Calculated properties

Calculations on InGa2As3 (space group P3m1) with PW91 yield a calculated band gap E<sub>g</sub> of 0.00 eV.